DFT results

Within r2SCAN+rVV10, a surface Ga atom (bonded to 3 As, and to N of the adsorbate; 0.1 Å below the adsorbate-free surface's top heavy atom; one of 2 alike) beside the adsorbed product of the step Ti(NMe2)4 → Ti(NMe2)3* + NMe2* on bare GaAs(110) surface (at a coverage of 0.74/nm²) (remark: the product may have lower forms) is found to have a shortest bond length Ga-As of 2.45 Å, a longest bond length Ga-As of 2.57 Å and a bond length Ga-N (to the adsorbate) of 1.86 Å.